First-principles data

BST50 (space group R3m, no. 160) | DFT-PBE | volume 12.9 Å³/atom
Ga2AlN3 (space group Pm) | DFT-PBEsol | formation energy -0.87 eV/atom
T2-MgAl2C2 (space group P-3m1) | PBE0 | calculated widest gap near the Fermi level 3.280 eV | calculated gap between filled and empty levels 3.280 eV
gamma-stannous fluoride (space group P41212, no. 92), substitutional In on the Sn site, substituted fraction x = 1/8 | DFT (LDA) | net spin moment of the cell 1 μB | largest spin moment on one atom 0.761 μB
germanium telluride (001) (space group Pnma, no. 62), 8.5 Å thick layer | DFT-PBE | ionization energy 4.63 eV
tetragonal germanium arsenide | WC | density of states within about 0.2 eV of the Fermi level 0.267 states/eV per atom | mean Fermi velocity 13.18 10⁵ m/s
Al2CuAgO4 (space group P-6m2, no. 187), substitutional H on the O site (next to 3 Al and 1 Cu), substituted fraction x = 1/16 | DFT-PBE | lattice constant a 2.901 Å | lattice constant c 12.10 Å | mean distance from the doped site to its 4 nearest neighbours 2.017 Å | change in volume per atom 1.838 %
ordered InBr0.5I0.5 (010) (space group Amm2, no. 38), 9.3 Å thick layer | PET-MAD-S 1.6 (machine-learned potential) | surface energy 0.15 J/m2
MoNbS2Se2 (space group P-6m2), Bi substituting for Se, 1 in 8 | PBE+D3(BJ) | density of states within about 0.4 eV of the Fermi level 0.304 states/eV per atom
PtScMgSi (10-10) (space group P63mc, no. 186), 3.7 Å thick layer | DFT-PBEsol | mean distance to the nearest neighbour 2.451 Å | distance between the film's outermost nuclei 2.879 Å | shortest distance between two atoms 2.320 Å
ordered Mg0.2Cd0.8Se (11-20) (space group R3m, no. 160), 4.4 Å thick layer | DFT-PBE | mean distance to the nearest neighbour 2.579 Å | distance between the film's outermost nuclei 2.660 Å | shortest distance between two atoms 2.514 Å
InGa3As2Sb2 (space group Pm), neutral As vacancy (next to 3 Ga and 1 In), 32-atom cell | PBE+D3(BJ) | density of states within about 0.4 eV of the Fermi level 0.192 states/eV per atom
Hf2TiN3 (space group Immm), (001) surface, 4.7 Å film | rev-vdW-DF2 | work function 3.80 eV
ZnCsBAs2O8 (space group P-1, no. 2) | DFT (LDA) | mean electron effective mass 0.51 m_e
NiIrCoRuSi8 (space group Pmm2, no. 25) | DFT-PBEsol (remark: doubtful: the cell and its end members may not have kept one structure) | energy of mixing from RuCo2NiSi8 and RuIr2NiSi8 in the Pmmm structure 2.319 meV/atom
BiPbAg2Li4 (11-20) (space group R3m, no. 160), 9.4 Å thick layer | r²SCAN+SOC | work function 3.97 eV
CuCl (space group P42/ncm), sheet, 1 layer | DFT-HSE06 | ionization energy 6.84 eV
Sn2Ge3Se2Te2S (space group Cm, no. 8) | SevenNet-l3i5 (machine-learned potential) | volume 27.5 Å³/atom
rock-salt hafnium carbide | WC | bulk modulus 255 GPa; vs experimental value: bulk modulus 241 GPa (298 K)
AlScGaInO6 (space group R3, no. 146) | DFT-PBE | energy of mixing from InGaAl2O6 and InGaSc2O6 in the R3 structure 19.43 meV/atom
Nb2CN (space group Imma, no. 74) | DFT-r2SCAN | lattice constant a 6.305 Å | lattice constant b 8.912 Å | lattice constant c 6.289 Å
SbSBr (space group Pnma), As substituting for S, 1 in 8 | PBE+D3 (remark: doubtful: the moment doesn't fit the electron count, so bands are partly filled on this k-mesh) | net spin moment of the cell 0.893 μB | largest spin moment on one atom 0.310 μB
Mn2Cu2AsSb (space group P4mm, no. 99) | DFT-PBEsol (remark: not the ground state) | lattice constant a 3.797 Å | lattice constant c 6.320 Å
Ga5InP3As3 (space group Pm, no. 6) | PBE+SOC (remark: doubtful: it includes the strain energy of another functional's geometry) | formation energy -0.33 eV/atom